Computed values

With r²SCANh, we obtain for Ag8Cd4SnSi3S16 (I-4m2) a formation energy of -0.6 eV per atom.
With rev-vdW-DF2, we obtain for TaSb7F40 (P-1) a formation energy of -2.3 eV per atom.
With r2SCAN meta-GGA, we obtain for NaMg3Al8 (P3m1) a formation energy of 0.0 eV per atom.
With r2SCAN meta-GGA, we obtain for Nb3B2 (P4/mbm) (non-spin-polarized) a formation energy of -0.7 eV per atom.
With r2SCAN meta-GGA, we obtain for Sr3AlO4F (I4/mcm) a formation energy of -3.4 eV per atom.
Calculations on KOs2O6 (P-1) with r²SCAN+rVV10 yield a formation energy of -1.4 eV per atom.
Calculations on Fe2Ge3O8 (C2/m) with r²SCAN+U yield a formation energy of -1.8 eV per atom.
Calculations on Ti2WO6 (P42/mnm) with r2SCAN meta-GGA yield a formation energy of -2.9 eV per atom.
Calculations on Ca3CePt4 (Pm) with r2SCAN meta-GGA yield a formation energy of -1.1 eV per atom.
With r²SCAN+rVV10, we obtain for sulvanite-type Cu3NbS4 a formation energy of -0.7 eV per atom.
Calculations on CaMo2O7 (P2_1) with HSE06 hybrid DFT yield a formation energy of -2.2 eV per atom.
With r²SCAN+rVV10, we obtain for CuHg2BS4 (I-4) a formation energy of -0.3 eV per atom.
With r²SCAN+U, we obtain for layered perovskite Rb2MnF4 a formation energy of -3.0 eV per atom.
With r2SCAN meta-GGA, we obtain for Y2Au3Al5 (Ibam) a formation energy of -0.7 eV per atom.
Calculations on Pr3Ni4Ga4 (I-43m) with r2SCAN meta-GGA yield a formation energy of -0.6 eV per atom.
With vdW-DF3-opt2, we obtain for ZrSnTe4 (Cmc2_1) a formation energy of -0.5 eV per atom.
With r²SCANh, we obtain for MoCr11Si24 (F222) a formation energy of -0.2 eV per atom.
With r2SCAN meta-GGA, we obtain for D019 V3Sn (P6_3/mmc) (non-spin-polarized) a formation energy of -0.1 eV per atom. In the lab, V3Sn (cubic, Pm-3n) shows a formation enthalpy of -66.9 kJ/mol (298 K).
With r²SCAN+rVV10, we obtain for spinel MgSc2Se4 (Fd-3m) a formation energy of -1.8 eV per atom.
Calculations on YGaS3 (Cmcm) with r²SCAN+rVV10 yield a formation energy of -1.6 eV per atom.
With r2SCAN meta-GGA, we obtain for CuInGeS4 (I-4) a formation energy of -0.5 eV per atom.
With r²SCAN+rVV10, we obtain for ScZr3N4 (Pm-3m) a formation energy of -2.1 eV per atom.
Calculations on AgZnInTe3 (I-42d) with HSE06 hybrid DFT yield a formation energy of -0.5 eV per atom.
With r2SCAN meta-GGA, we obtain for AlB2-type MoB2 a formation energy of -0.3 eV per atom. Measurements on it find a formation enthalpy of -96.2 kJ/mol (hexagonal, 298 K).
With r2SCAN meta-GGA, we obtain for ZrNi3Si2 (C2/m) a formation energy of -0.8 eV per atom.
Calculations on Zr2CoCuGe2 (Pmc21) with r²SCAN+rVV10 yield a formation energy of -0.7 eV per atom.
With r2SCAN meta-GGA, we obtain for Hf20Ag3Sn12Ge (P-31m) a formation energy of -0.4 eV per atom.
With HSE06 hybrid DFT, we obtain for FeAs2O6 (P-31m) a formation energy of -1.4 eV per atom.
With r2SCAN meta-GGA, we obtain for Lu4Hf3O12 (P-1) a formation energy of -3.8 eV per atom.
Calculations on Gd7Sc8RuO16 (Pm) with r2SCAN meta-GGA yield a formation energy of -2.9 eV per atom.
Calculations on ThFeAl4 (Cmcm) with r2SCAN meta-GGA yield a formation energy of -0.3 eV per atom.
With r2SCAN meta-GGA, we obtain for Fe4Pd5 (I4/mmm) a formation energy of -0.1 eV per atom.